Calculated properties

- K4Br3Cl (Imm2): PET-OMAD-S+D3(BJ) (machine-learned potential) highest zone-centre vibration of the computed cell 155.2 cm⁻¹, energy of mixing from KCl and KBr in the P63/mmc structure 3.020 meV/atom
- LaCu5 (F-43m): PET-OMat-S (machine-learned potential) volume 15.5 Å³ per atom
- Hf3TiN4 (P4/mmm): DFT (r2SCAN) formation energy -1.88 eV per atom
- BaScGaTe4 (barium scandium gallium telluride) (P-42m), at the lattice parameters of BaAlGaTe4: DFT (r2SCAN) (remark: without LO-TO splitting) highest zone-center phonon frequency 272 cm⁻¹
- LiSbS2 (Pnma): SevenNet-0+D3(BJ) (machine-learned potential) volume 21.2 Å³ per atom
- KAuC2 (potassium gold carbide) (P4_2/mmc), under biaxial strain of +1.2% in the (001) plane: WC energy relative to the unstrained cell 4.735 meV/atom, mean in-plane stress, positive in tension 2.589 GPa
- CsAuBr6 (R-3): DFT-PBEsol lowest optical phonon at the zone centre (negative if imaginary) 35.26 cm⁻¹
- Li2MgZnSb2 (lithium magnesium zinc antimonide) (P-4m2): DFT-PBEsol (remark: doubtful) mean electronic relative permittivity 12.05, long-wavelength refractive index (mean over directions) 3.471
- LaTi2PdRh intermetallic (I4mm): MS-B86bl volume 20.3 Å³ per atom
- La2InCd intermetallic (P4/mmm): PET-OMat-S (machine-learned potential) lowest optical phonon at the zone centre (negative if imaginary) 72.16 cm⁻¹
- NaLi2YP2 (sodium lithium yttrium phosphide) (P-3m1): PBEsol+SOC hole mass (harmonic mean over directions) 0.295 m_e
- LaRu2Ga3 intermetallic (P6/mmm): PET-MAD-S 1.6 (machine-learned potential) elastic constant C44 68.52 GPa, Poisson's ratio (Hill average) 0.309, longitudinal speed of sound in a polycrystal 4.627 km/s, transverse speed of sound in a polycrystal 2.432 km/s, elastic Debye temperature 309.8 K
- Mo3GaC2 (molybdenum gallium carbide) (P6_3/mmc), at the lattice parameters of V3GaC2: hybrid DFT (HSE06) calculated band gap 0.00 eV
- TaGaSeCl4 (C2), -1% uniaxial strain parallel to [100]: hybrid DFT (HSE06) calculated smallest direct gap 2.667 eV
- CuAsN2 (I-42d): DFT (LDA) (remark: doubtful: the gap is so narrow that the bands may be crossed or inverted) calculated smallest direct gap 0.018 eV
- Heusler VNi2Ga: DFT-PBEsol formation energy -0.32 eV per atom
- CdLa2PbO6 (cadmium lanthanum lead oxide) (R3): DFT (LDA) volume 14.6 Å³ per atom
- RhPb2 (Fm-3m): hybrid DFT (HSE06) (remark: doubtful) density of states within about 0.4 eV of the Fermi level 0.455 states/eV per atom
- ScInN2 (scandium indium nitride) (C2/m), -1.2% uniaxial strain parallel to [001]: DFT (r2SCAN) lattice constant a 10.79 Å, lattice constant b 3.263 Å, lattice constant c 5.537 Å, density 6.486 g/cm³, mean distance to the nearest neighbour 2.262 Å, shortest distance from N to its first shell of neighbours 2.249 Å
- BaMoAsO6 (P312): DFT (r2SCAN) largest spin moment on one atom 0.590 μB
- Cd3ZnTe4 (cadmium zinc telluride) (I-42m): DFT (LDA) lowest optical phonon at the zone centre (negative if imaginary) 37.61 cm⁻¹
- MgCd2ZnS4 (magnesium cadmium zinc sulfide) (Pm): PBE0-1/3 volume 23.1 Å³ per atom
- BaScGeF (P4/nmm), under biaxial strain of +2% in the (110) plane: r2SCAN+D3(BJ) volume 25.6 Å³ per atom
- CsNaK2I4 (cesium sodium potassium iodide) (P2/m): DFT (r2SCAN) volume 45.9 Å³ per atom